Compound	System	Method	Remark	Defect transition level (+1/0) above E_V of GaN [eV]	Depth of the (+1/0) level below the GaN conduction band minimum [eV]	(+1/0) charge transition level above the VBM of amorphous Si3N4 [eV]	Thermodynamic transition level (+1/0), energy below the conduction band minimum of amorphous Si3N4 [eV]	Defect transition level (+1/-1) above E_V of GaN [eV]	Depth of the (+1/-1) level below the GaN conduction band minimum [eV]
dangling bond of N3≡Si• type near the GaN(1-100)/Si3N4 interface	5.0 Å from interface 2 on the amorphous Si3N4 side	HSE06	one site in one model; one charge is only metastable; this method missed its lab check	3.59	-0.38	2.67	1.77	3.50	-0.29